Computed values

crystal & symmetry & theory & result \\
\hline
ZnVO$_3$ & Cmcm & r2SCAN+U & rms displacement at 298 K (O, a) 0.113 Å; rms displacement at 298 K (O, b) 0.101 Å; rms displacement at 298 K (O, c) 0.113 Å \\
Al2SiO4F2 & Pnma & r²SCAN & rms displacement at 298 K (O, a) 0.062 Å; rms displacement at 298 K (O, b) 0.060 Å; rms displacement at 298 K (O, c) 0.065 Å; rms displacement at 298 K (F, a) 0.079 Å; rms displacement at 298 K (F, b) 0.076 Å; rms displacement at 298 K (F, c) 0.076 Å \\
sanguite (KCuCl3) & P21/c & r²SCAN & rms displacement at 298 K (K, a) 0.172 Å; rms displacement at 298 K (K, b) 0.157 Å; rms displacement at 298 K (K, c) 0.198 Å; rms displacement at 298 K (Cu, a) 0.176 Å; rms displacement at 298 K (Cu, b) 0.130 Å; rms displacement at 298 K (Cu, c) 0.160 Å \\
Y$_2$Co(SO$_4$)$_2$(TeO$_3$)$_2$ & P$\bar{1}$ & r2SCAN+U & rms displacement at 298 K (O, a) 0.118 Å; rms displacement at 298 K (O, b) 0.110 Å; rms displacement at 298 K (O, c) 0.108 Å \\
Cu$_2$Te$_2$O$_5$Br$_2$ & P$\bar{4}$ & r²SCAN & rms displacement at 298 K (O, c) 0.095 Å; rms displacement at 298 K (O, perpendicular to c) 0.131 Å \\
Al4CO4 & Cmc21 & r²SCAN & rms displacement at 298 K (Al, a) 0.060 Å; rms displacement at 298 K (Al, b) 0.067 Å; rms displacement at 298 K (Al, c) 0.064 Å; rms displacement at 298 K (C, a) 0.063 Å; rms displacement at 298 K (C, b) 0.071 Å; rms displacement at 298 K (C, c) 0.064 Å \\
Cs$_3$PuO$_4$(OH)$_2$·3H$_2$O & C2/c & r²SCAN & rms displacement at 298 K (Cs, a) 0.153 Å; rms displacement at 298 K (Cs, b) 0.148 Å; rms displacement at 298 K (Cs, c) 0.153 Å; rms displacement at 298 K (Pu, a) 0.112 Å; rms displacement at 298 K (Pu, b) 0.113 Å; rms displacement at 298 K (Pu, c) 0.107 Å \\
Zn2MoO4(SeO3) & P21 & r²SCAN & rms displacement at 298 K (Zn, a) 0.097 Å; rms displacement at 298 K (Zn, b) 0.111 Å; rms displacement at 298 K (Zn, c) 0.111 Å; rms displacement at 298 K (Mo, a) 0.095 Å; rms displacement at 298 K (Mo, b) 0.115 Å; rms displacement at 298 K (Mo, c) 0.098 Å \\
Li(O2)4 & P2/m & r2SCAN+rVV10 & rms displacement at 298 K (Li, a) 0.153 Å; rms displacement at 298 K (Li, b) 0.184 Å; rms displacement at 298 K (Li, c) 0.182 Å; rms displacement at 298 K (O, a) 0.152 Å; rms displacement at 298 K (O, b) 0.186 Å; rms displacement at 298 K (O, c) 0.174 Å \\
Ca$_2$NbO$_3$N & Cmc2$_1$ & r²SCAN & rms displacement at 298 K (O, a) 0.077 Å; rms displacement at 298 K (O, b) 0.088 Å; rms displacement at 298 K (O, c) 0.087 Å; rms displacement at 298 K (N, a) 0.100 Å; rms displacement at 298 K (N, b) 0.076 Å; rms displacement at 298 K (N, c) 0.073 Å \\
LiLa4AuO8 & Cmmm & r²SCAN & rms displacement at 298 K (Li, a) 0.126 Å; rms displacement at 298 K (Li, b) 0.122 Å; rms displacement at 298 K (Li, c) 0.126 Å; rms displacement at 298 K (La, a) 0.069 Å; rms displacement at 298 K (La, b) 0.069 Å; rms displacement at 298 K (La, c) 0.069 Å \\
LuMoO4 & C2/c & r2SCAN+U & rms displacement at 298 K (Lu, a) 0.065 Å; rms displacement at 298 K (Lu, b) 0.062 Å; rms displacement at 298 K (Lu, c) 0.066 Å; rms displacement at 298 K (Mo, a) 0.058 Å; rms displacement at 298 K (Mo, b) 0.061 Å; rms displacement at 298 K (Mo, c) 0.053 Å \\
calcium orthogermanate & Fddd & r²SCAN & rms displacement at 298 K (Ca, a) 0.082 Å; rms displacement at 298 K (Ca, b) 0.087 Å; rms displacement at 298 K (Ca, c) 0.079 Å; rms displacement at 298 K (Ge, a) 0.068 Å; rms displacement at 298 K (Ge, b) 0.071 Å; rms displacement at 298 K (Ge, c) 0.072 Å \\
BaMn(BO$_3$)$_2$ & R$\bar{3}$ & r2SCAN+U & rms displacement at 298 K (Ba, c) 0.083 Å; rms displacement at 298 K (Ba, perpendicular to c) 0.092 Å; rms displacement at 298 K (Mn, c) 0.078 Å; rms displacement at 298 K (Mn, perpendicular to c) 0.055 Å; rms displacement at 298 K (B, c) 0.083 Å; rms displacement at 298 K (B, perpendicular to c) 0.067 Å \\
Zr$_2$FeNiSb$_2$ & I$\bar{4}$2d & r²SCAN & rms displacement at 298 K (Zr, c) 0.063 Å; rms displacement at 298 K (Zr, perpendicular to c) 0.063 Å; rms displacement at 298 K (Fe, c) 0.062 Å; rms displacement at 298 K (Fe, perpendicular to c) 0.062 Å; rms displacement at 298 K (Ni, c) 0.068 Å; rms displacement at 298 K (Ni, perpendicular to c) 0.067 Å \\
HfZrRh$_2$Sb$_2$ & R3m & r²SCAN & rms displacement at 298 K (Hf, c) 0.061 Å; rms displacement at 298 K (Hf, perpendicular to c) 0.061 Å; rms displacement at 298 K (Zr, c) 0.061 Å; rms displacement at 298 K (Zr, perpendicular to c) 0.061 Å; rms displacement at 298 K (Rh, c) 0.063 Å; rms displacement at 298 K (Rh, perpendicular to c) 0.063 Å \\
AlSnO(BO$_3$) & Pnma & r²SCAN & rms displacement at 298 K (B, a) 0.073 Å; rms displacement at 298 K (B, b) 0.062 Å; rms displacement at 298 K (B, c) 0.072 Å; rms displacement at 298 K (O, a) 0.082 Å; rms displacement at 298 K (O, b) 0.063 Å; rms displacement at 298 K (O, c) 0.077 Å \\
CaCuMg$_{30}$O$_{32}$ & P4/mmm & r²SCAN & rms displacement at 298 K (Ca, c) 0.059 Å; rms displacement at 298 K (Ca, perpendicular to c) 0.056 Å; rms displacement at 298 K (Cu, c) 0.054 Å; rms displacement at 298 K (Cu, perpendicular to c) 0.068 Å; rms displacement at 298 K (Mg, c) 0.063 Å; rms displacement at 298 K (Mg, perpendicular to c) 0.065 Å \\
MgZrPt$_2$Bi$_2$ & I$\bar{4}$2d & r²SCAN & rms displacement at 298 K (Mg, c) 0.100 Å; rms displacement at 298 K (Mg, perpendicular to c) 0.105 Å; rms displacement at 298 K (Zr, c) 0.071 Å; rms displacement at 298 K (Zr, perpendicular to c) 0.070 Å; rms displacement at 298 K (Pt, c) 0.079 Å; rms displacement at 298 K (Pt, perpendicular to c) 0.078 Å \\
MgCoSnO$_4$ & Imma & r2SCAN+U & rms displacement at 298 K (Sn, a) 0.066 Å; rms displacement at 298 K (Sn, b) 0.053 Å; rms displacement at 298 K (Sn, c) 0.060 Å; rms displacement at 298 K (O, a) 0.076 Å; rms displacement at 298 K (O, b) 0.071 Å; rms displacement at 298 K (O, c) 0.074 Å \\
Pt2Al & Pnma & r²SCAN & rms displacement at 298 K (Pt, a) 0.073 Å; rms displacement at 298 K (Pt, b) 0.071 Å; rms displacement at 298 K (Pt, c) 0.074 Å; rms displacement at 298 K (Al, a) 0.089 Å; rms displacement at 298 K (Al, b) 0.075 Å; rms displacement at 298 K (Al, c) 0.080 Å \\
Ca$_2$ZrTiGe$_2$O$_{10}$ & P$\bar{1}$ & r²SCAN & rms displacement at 298 K (Ti, a) 0.069 Å; rms displacement at 298 K (Ti, b) 0.069 Å; rms displacement at 298 K (Ti, c) 0.065 Å; rms displacement at 298 K (Ge, a) 0.064 Å; rms displacement at 298 K (Ge, b) 0.060 Å; rms displacement at 298 K (Ge, c) 0.072 Å \\
saltonseaite (K$_3$NaMnCl$_6$) & - & r2SCAN+U+rVV10 & rms displacement at 298 K (Cl, c) 0.132 Å; rms displacement at 298 K (Cl, perpendicular to c) 0.140 Å \\
Mg$_4$B$_2$S$_6$O$_{25}$ & P$\bar{3}$ & r²SCAN & rms displacement at 298 K (Mg, c) 0.077 Å; rms displacement at 298 K (Mg, perpendicular to c) 0.084 Å; rms displacement at 298 K (B, c) 0.074 Å; rms displacement at 298 K (B, perpendicular to c) 0.075 Å; rms displacement at 298 K (S, c) 0.081 Å; rms displacement at 298 K (S, perpendicular to c) 0.067 Å \\